First-principles data

At the ωB97M-V//ωB97X-D3(BJ) level, the gas-phase dissociative electron attachment e⁻ + Rh(C2H4)(CO) → Rh(CO)⁻ + C2H4 (remark: not checked against measurements; unsure, as CCSD(T) disagrees) shows a thermochemical threshold at 0 K of 0.36 eV. At the ωB97M-V//ωB97X-D3(BJ) level, the gas-phase EI fragmentation LaHCl2 + e⁻ → [LaCl2]⁺ + H + 2e⁻ (remark: not checked against measurements) shows a thermochemical threshold at 0 K of 8.86 eV. At the CCSD(T)//ωB97X-D3(BJ) level, GeH⁻ formation through loss of neutral SiH3 in DEA to gaseous GeH(SiH3) (remark: not checked against measurements) shows a thermochemical threshold at 0 K of 1.25 eV. At the r2SCAN-D4//ωB97X-D3(BJ) level, the gas-phase dissociative electron attachment e⁻ + B(allyl)Me2 → B(allyl)Me⁻ + CH3 (remark: not checked against measurements) shows a thermochemical threshold at 0 K of 2.30 eV. At the B2GP-PLYP-D3(BJ)//ωB97X-D3(BJ) level, the NH2⁻ + TaCl2 fragmentation channel in DEA to gaseous TaCl2(NH2) (remark: not checked against measurements; a ground state's spin is unsure) shows a thermochemical threshold at 0 K of 3.84 eV. According to ωB97M-V//ωB97X-D3(BJ), dissociative attachment (e + PBr → P⁻ + Br, gas phase) (remark: not checked against measurements) has a thermochemical threshold at 0 K of 1.97 eV. According to r2SCAN-D4//ωB97X-D3(BJ), the gas-phase EI fragmentation NbF5(OH2) + e⁻ → [NbF4(OH2)]⁺ + F + 2e⁻ (remark: not checked against measurements) has a thermochemical threshold at 0 K of 12.69 eV. At the CCSD(T)//ωB97X-D3(BJ) level, dissociative electron attachment to gas-phase GeHBr2 yielding GeHBr⁻ + Br (remark: not checked against measurements) shows a thermochemical threshold at 0 K of 0.55 eV. At the B2GP-PLYP-D3(BJ)//ωB97X-D3(BJ) level, the gas-phase dissociative electron attachment e⁻ + Hf(SiMe3)Cl3 → HfCl3 + SiMe3⁻ (remark: not checked against measurements) shows a thermochemical threshold at 0 K of 2.03 eV. According to B2GP-PLYP-D3(BJ)//ωB97X-D3(BJ), the gas-phase dissociative ionization e⁻ + Ta(NtBu)(NEtMe)3 → Ta(NtBu)(NEtMe)2⁺ (rearranged) + NEtMe + 2 e⁻ (remark: not checked against measurements) has a thermochemical threshold at 0 K of 9.55 eV. According to PBE0-D3(BJ)//ωB97X-D3(BJ), the gas-phase dissociative ionization e⁻ + NiHCl → NiH + Cl⁺ + 2 e⁻ (remark: not checked against measurements) has a thermochemical threshold at 0 K of 16.45 eV. At the ωB97M-V//ωB97X-D3(BJ) level, the gas-phase dissociative electron attachment e⁻ + InH(OEt) → In(OEt) + H⁻ (remark: not checked against measurements) shows a thermochemical threshold at 0 K of 0.14 eV. According to PBE0-D3(BJ)//ωB97X-D3(BJ), dissociative ionization of gaseous SiFI3 into SiFI2 + I⁺ + 2 e⁻ by electron impact (remark: not checked against measurements) has a thermochemical threshold at 0 K of 13.32 eV. At the r2SCAN-D4//ωB97X-D3(BJ) level, the gas-phase dissociative electron attachment e⁻ + GeH2(iPr) → GeH(iPr)⁻ + H (remark: not checked against measurements) shows a thermochemical threshold at 0 K of 1.46 eV. At the B2GP-PLYP-D3(BJ)//ωB97X-D3(BJ) level, the gas-phase dissociative ionization e⁻ + GaBr3(CO) → GaBr3⁺ + CO + 2 e⁻ (remark: not checked against measurements) shows a thermochemical threshold at 0 K of 10.65 eV. At the B2GP-PLYP-D3(BJ)//ωB97X-D3(BJ) level, the gas-phase dissociative ionization e⁻ + Si(NMe2)2(NEtMe) → Si(NMe2)(NEtMe)⁺ + NMe2 + 2 e⁻ (remark: not checked against measurements) shows a thermochemical threshold at 0 K of 9.30 eV. According to B2GP-PLYP-D3(BJ)//ωB97X-D3(BJ), the gas-phase dissociative ionization e⁻ + SiF4(NMe3) → SiF4 + NMe3⁺ + 2 e⁻ (remark: not checked against measurements) has a thermochemical threshold at 0 K of 8.19 eV. According to r2SCAN-D4//ωB97X-D3(BJ), the gas-phase ion-pair formation e⁻ + AlCl2(OEt) → AlCl(OEt)⁺ + Cl⁻ + e⁻ (remark: not checked against measurements) has a thermochemical threshold at 0 K of 8.62 eV. At the B2GP-PLYP-D3(BJ)//ωB97X-D3(BJ) level, the gas-phase ion-pair formation e⁻ + InMe2(SiMe3) → InMe(SiMe3)⁺ + CH3⁻ + e⁻ (remark: not checked against measurements) shows a thermochemical threshold at 0 K of 7.93 eV. At the ωB97M-V//ωB97X-D3(BJ) level, the gas-phase dissociative electron attachment e⁻ + WCp(NO) → WCp⁻ + NO (remark: not checked against measurements; a ground state's spin is unsure; spin-contaminated) shows a thermochemical threshold at 0 K of 2.85 eV. At the ωB97M-V//ωB97X-D3(BJ) level, dissociative electron attachment to gas-phase ZnHBr yielding ZnBr⁻ + H (remark: not checked against measurements) shows a thermochemical threshold at 0 K of 1.13 eV. At the ωB97M-V//ωB97X-D3(BJ) level, dissociative ionization of gaseous GeH3Cl into GeH2Cl + H⁺ + 2 e⁻ by electron impact (remark: not checked against measurements) shows a thermochemical threshold at 0 K of 16.93 eV. According to PBE0-D3(BJ)//ωB97X-D3(BJ), the gas-phase dissociative ionization e⁻ + SnMe2I2 → SnMe2I + I⁺ + 2 e⁻ (remark: not checked against measurements) has a thermochemical threshold at 0 K of 13.18 eV. According to PBE0-D3(BJ)//ωB97X-D3(BJ), the gas-phase dissociative electron attachment e⁻ + iPrCp → C5H4 (SMILES [C]1C=CC=C1) + iPr⁻ (parent molecule: isopropylcyclopentadienyl radical) (remark: not checked against measurements) has a thermochemical threshold at 0 K of 4.62 eV. According to ωB97M-V//ωB97X-D3(BJ), the gas-phase ion-pair formation e⁻ + SiF2(NCO) → SiF2⁺ + NCO⁻ + e⁻ (remark: not checked against measurements) has a thermochemical threshold at 0 K of 10.07 eV. According to B2GP-PLYP-D3(BJ)//ωB97X-D3(BJ), the gas-phase dissociative ionization e⁻ + V(NEtMe)4 → V(NEtMe)3 + NEtMe⁺ (rearranged) + 2 e⁻ (remark: not checked against measurements) has a thermochemical threshold at 0 K of 8.44 eV. At the CCSD(T)//ωB97X-D3(BJ) level, the gas-phase dissociative electron attachment e⁻ + SiEt(NMe2) → Si(NMe2)⁻ + C2H5 (remark: not checked against measurements; a ground state's spin is unsure) shows a thermochemical threshold at 0 K of 2.75 eV. At the r2SCAN-D4//ωB97X-D3(BJ) level, dissociative ionization of gaseous Ru(OH)2 by electron impact to give Ru(OH) + OH⁺ + 2 e⁻ (remark: not checked against measurements) shows a thermochemical threshold at 0 K of 17.08 eV. According to B2GP-PLYP-D3(BJ)//ωB97X-D3(BJ), the gas-phase dissociative ionization e⁻ + AlMe(Me-amd) → AlMe + Me-amd⁺ (rearranged) + 2 e⁻ (Me-amd: N,N'-dimethylacetamidinato) (remark: not checked against measurements) has a thermochemical threshold at 0 K of 11.60 eV. At the PBE0-D3(BJ)//ωB97X-D3(BJ) level, the gas-phase dissociative ionization e⁻ + Hf(OMe)4(NCMe) → Hf(OMe)3(NCMe) + OCH3⁺ (rearranged) + 2 e⁻ (NCMe: acetonitrile) (remark: not checked against measurements) shows a thermochemical threshold at 0 K of 11.31 eV. At the PBE0-D3(BJ)//ωB97X-D3(BJ) level, the gas-phase dissociative electron attachment e⁻ + SnCl3(NEtMe) → SnCl3⁻ + NEtMe (remark: not checked against measurements) shows a thermochemical threshold at 0 K of -1.65 eV. According to ωB97M-V//ωB97X-D3(BJ), the gas-phase dissociative electron attachment e⁻ + LaCl2(NEtMe) → LaCl2⁻ + NEtMe (remark: not checked against measurements) has a thermochemical threshold at 0 K of 2.56 eV.